Ti4C3N (space group R-3m, #166), ε_biax = -2.4% in the (0001) plane
functional: DFT (PBEsol)
εzz (z normal to the (0001) plane): 1.301 %

CsBiNb2O7 (space group P4/mmm, #123)
functional: MACE-MPA-0 (machine-learned potential)
Voigt–Reuss–Hill shear modulus: 34.97 GPa
modulus of elasticity (Hill average): 90.93 GPa
C11: 195.8 GPa
C12: 16.99 GPa
C13: 46.03 GPa
C33: 95.76 GPa